Formula & Symmetry & Case & Functional & Result \\
\hline
Sn₄Ge₃ & #12 & - & DFT (PBEsol) & density of states within about 0.2 eV of the Fermi energy 0.462 states/eV per atom \\
MnCo₂Pd & #99 & - & r2SCAN meta-GGA & density of states within about 0.2 eV of the Fermi energy 0.586 states/eV per atom; average band velocity magnitude at E_F 3.593 10⁵ m/s; spin polarisation in the vicinity of the Fermi level -50.70 %; largest on-site spin moment 3.713 μ_B \\
GaAl5 & C2/m & (100) surface, 6.0 Å film & DFT (PBE) & density of states within about 0.2 eV of the Fermi energy 0.414 states/eV per atom \\
Ag & Fm-3m & - & SCC-DFTB (tight binding) & density of states within about 0.2 eV of the Fermi energy 0.337 states/eV per atom; average band velocity magnitude at E_F 11.65 10⁵ m/s \\